Simulation summary

At the rev-vdW-DF2 level, IrCl(CO)3 adsorbed on the Ir(111) surface precovered with 7.8 × 10^14 O atoms/cm² (cell cross-section 1.03 nm^2) shows a shortest adsorbate-surface Ir-Ir bond length of 2.68 Å, a closest C(ads)–Ir(surf) contact of 2.02 Å, a closest Cl(ads)–Ir(surf) contact of 2.38 Å, a length of the longest Ir-C bond within the adsorbed species of 2.05 Å, a length of the longest C-O bond within the adsorbed species of 1.18 Å and a d(Ir–Cl) in the adsorbate of 2.65 Å.